Calculated properties

Ti2CN in I41/amd, Sn on C's site, an ordered alloy by r2SCAN => q$_{Bader}$(Sn) -0.61 e, Sn site moment, m(Sn) 0 Bohr magnetons, trace of the relaxation volume tensor 19.5 Å³, shortest Sn-Ti interatomic distance 2.40 angstrom, shortest Sn-C interatomic distance 3.05 angstrom, shortest Sn-N interatomic distance 3.05 angstrom
tungsten carbide in #187, Sn hopping between interstitial positions by r2SCAN => q$_{Bader}$(Sn) at the transition state 0.45 e, m_Sn at the TS 0 Bohr magnetons, relaxation volume at the saddle point 26.1 Å³, shortest Sn-C interatomic distance at the saddle point 2.01 angstrom, shortest Sn-W interatomic distance at the saddle point 2.38 angstrom
titanium monosilicide in #62, additional atom of tin, on a Si site, having kicked out the Si atom by r2SCAN => q$_{Bader}$(Sn) -0.90 e, Sn site moment, m(Sn) 0 Bohr magnetons, trace of the relaxation volume tensor 28.3 Å³, shortest Sn-Si interatomic distance 2.55 angstrom, shortest Sn-Ti interatomic distance 2.64 angstrom
palladium silicide in #189, Sn hopping between interstitial positions by r2SCAN => q$_{Bader}$(Sn) at the transition state 0.74 e, m_Sn at the TS 0 Bohr magnetons, relaxation volume at the saddle point 32.4 Å³, shortest Sn-Pd interatomic distance at the saddle point 2.57 angstrom, shortest Sn-Si interatomic distance at the saddle point 2.80 angstrom